Calculated properties

According to r2SCAN+rVV10, adsorbed SiCl4 on clean GaP(110) (coverage 0.80 per nm², intact) (remark: at best metastable, as a reacted form is lower in r2SCAN+rVV10) has a shortest nonbonded distance from Cl of the adsorbed species to Ga of the substrate surface of 3.03 Å and a maximum adsorption-induced Si–Cl bond length change of 0.017 Å.